Computed values

- silicon, Bi_Si-Nᵢ complex, net spin 0 μB at charge +2 and 1 μB at charge +1: hybrid DFT (HSE06) configuration coordinate displacement ΔQ for the +2/+1 transition 1.98 amu^½ Å, largest atomic displacement between the +2 and +1 charge states 0.20 Å
- SiH₂Cl₂ on Si-precovered (8.9 nm⁻²), Si-terminated Mo₃Si(110), 1.35 nm² cell: rev-vdW-DF2 length of the Cl–Si bond in the adsorbed state 2.06 Å, length of the Si–H bond in the adsorbed state 1.48 Å
- β-Si3N4(0001) with 6.0 NH2 and 6.0 NH per nm², etch step (*N)2(*NH)SnF + HCl(g) → (*N)2SnClF···*NH2 (HCl adding across the Sn-N back bond (to *NH); Sn in place of the reacting Si atom), 1.50 nm² cell: r²SCAN+rVV10 slab HOMO energy vs. vacuum before the reaction step -4.54 eV, E_LUMO (slab, before reaction, vs. vacuum) -0.92 eV, vacuum-referenced energy of the slab's highest occupied state after reaction and desorption of any volatile product -4.93 eV, vacuum-referenced energy of the slab's lowest unoccupied state after reaction and desorption of any volatile product -1.72 eV
- CO on Si-precovered (13.7 nm⁻²), Si-terminated NbSi₂(101̄2), 1.53 nm² cell: RPBE//rev-vdW-DF2 (remark: the same calculation in rev-vdW-DF2 missed its lab check on clean surfaces; the surface itself rearranges; the layer has a lower arrangement that the search missed) ΔE_ads (negative for stable adsorption) -0.37 eV, shift in adsorption energy vs. the clean surface (positive if weaker) 0.65 eV
- amorphous Ga-Zn oxide (Ga:Zn = 5:1), Ga atom (bonded to 4 O; 3.57 Å from the defect) at interstitial H (charge -1; as a hydroxyl; nearest metals Ga at 2.4 Å, Ga at 2.6 Å, Zn at 2.7 Å, Ga at 3.0 Å and Ga at 3.2 Å): HSE06 on r²SCAN geometries (remark: such values missed their lab check; a learned potential made the glass; metals trap two of the electrons; includes a lasting rearrangement of the glass) ⁷¹Ga quadrupolar coupling constant C_Q -18.4 MHz
- hydroxylated α-Al₂O₃(0001) termination with 15.3 μ-OH/nm², C atom (in a molecule with no bond to the surface; bonded to 4 C; C-C 1.53 to 1.54 Å) of intact adsorbed 2,2,6,6-tetramethyl-3,5-heptanedione (enol), coverage 0.73 per nm²: r²SCAN ΔSCF on r²SCAN+rVV10 geometries (remark: its lab check passed, but had no case like this) C 1s BE (vs. E_vac of the adsorbate-free surface, one-point calibration to experiment) 290.24 eV
- HfO2 (space group Pca21), F on O's site next to Zr on Hf's site, charge 0, spin 1/2, on the O site with 3 Hf at a mean 2.10 Å, about C1 symmetry, nucleus: Hf with 7 O at 2.05 to 2.23 Å, 3.38 Å from the atom with the most spin: r²SCAN on HSE06 geometries (remark: the electron may be partly the host's own) site spin magnetisation (Voronoi-cell integration) 0.023 electrons
- uncovered (111) face of iridium, band of the bend of CH bonded to two C and Ir (the 3rd highest in wavenumber of 6 such; one mode per cell) at the reacting site after the step Pt(MeCp)Me3 → Pt(MeCp)Me2* + Me*, 1.0 nm² cell: rev-vdW-DF2 (remark: not checked against measurements; other bonds also changed, which the equation doesn't show; the product may have lower forms) out-of-plane IR intensity per cell 0.1 km/mol
- AlH(CH₃)₂Cl(a) → AlH(CH₃)Cl(a) + CH₃(a), RuAl(110), Al/Ru termination: r²SCAN+rVV10//rev-vdW-DF2 (remark: the same calculation in rev-vdW-DF2 missed its lab check; only an estimate, as no saddle converged; the slab's lower magnetic state isn't used; further bonds break past the saddle) activation energy from the adsorbed reactant 0.07 eV
- Re (space group P63/mmc), free-standing 0.74 nm diameter [2-1-10] nanowire, 8 atoms per repeat: RPBE on rescaled r²SCAN geometries (remark: not checked against measurements; partly reconstructed from the ideal cut) formation energy per atom relative to the parent bulk crystal at 0 K 1.582 eV per atom, excess energy normalized by the nominal surface area at 0 K 3.12 J/m²
- TiN(111)/orthorhombic Hf₀.₅Zr₀.₅O₂/TiN(111) stack with 5.6 additional O atoms per nm², added Cl atom (bonded to 6 Ti at 2.33 to 2.49 Å; 0.9 Å into the electrode from the electrode's outer plane that the polarization points towards) at Cl on N's site (0.9 Å into the electrode from the electrode's outer plane that the polarization points towards) in a stack: LAK ΔSCF on r²SCAN geometries (remark: atoms' shifts narrowly missed their lab check; one small model of the interface; the oxide has a head-to-head domain wall) Cl 2p3/2 BE (vs. EF, calibrated to one measured line) 201.81 eV
- a-InGaZnO (In:Ga:Zn = 3:1:2), O atom (bonded to 2 In and 1 Ga; 3.43 Å from the defect) at an O vacancy holding one H (charge -1; as H on metal; the missing O was bonded to 1 In and 3 Zn; nearest metals Zn at 1.7 Å, Zn at 1.9 Å, In at 2.0 Å, Zn at 2.1 Å and Zn at 3.3 Å): DFT (r2SCAN) (remark: not checked against measurements; a learned potential made the glass; it may ionize in a larger cell; metals trap two of the electrons, and in HSE06 such forms are almost never as stable as charge +1; without the cell's charged background, about 0.2 eV higher per unit of positive charge; with the core hole its sign may differ) O 1s XPS binding energy shift (initial-state approximation) referenced to the mean of all O sites in the defect-free film 0.01 eV, O 1s binding energy shift in the initial-state approximation, relative to the same atom without the defect -0.04 eV
- monoclinic gallium oxide, Zr_Ga-Oᵢ complex, charge 0, spin 1/2, on the Ga site with 6 O at a mean 2.00 Å, about C1 symmetry, nucleus: Ga with 6 O at 1.86 to 2.18 Å, 3.35 Å from the atom with the most spin: PBEsol on HSE06 geometries (remark: this charge is never the stable one) ⁶⁹Ga quadrupole coupling constant -24.1 MHz, site spin magnetisation (Voronoi-cell integration) -0.001 electrons
- hydroxylated (0001) surface of wurtzite ZnO with 5.6 bridging OH groups per nm², surface Zn atom (bonded to 3 O, and to O of the adsorbate; 1.2 Å below the adsorbate-free surface's top heavy atom) beside reacted H2O2 (split into HO2 (on Zn) and H (on O)), coverage 0.92 per nm²: PBEsol ΔSCF on r²SCAN+rVV10 geometries (remark: the slab has an unscreened polarization field; the slab's own field lowers the top's lines by roughly 0.2 eV against the substrate's; other products may be lower) Zn 2p3/2 BE shift from the substrate signal 0.06 eV
- C (space group Fd-3m), Li on C's site, charge -1, spin 1, about Cs symmetry, nucleus: C with 4 C at 1.53 to 1.55 Å, 4.48 Å from the atom with the most spin, mean of 2 alike: PBEsol on HSE06 geometries isotropic ¹³C hyperfine coupling constant 7.69 MHz, anisotropic ¹³C HFC A_aniso (A∥ = A_iso + 2A_aniso) 1.38 MHz, site spin magnetisation (Voronoi-cell integration) 0.020 electrons
- LaF3(0001), ligand transfer F* + Al(CH3)2(OCH3) → OCH3* + AlF(CH3)2, which hands OCH3 to a top La atom (originally bonded to 9 F), 1.33 nm² cell: r²SCAN+rVV10 zero-point energy contribution to the adsorption energy prior to reaction 0.06 eV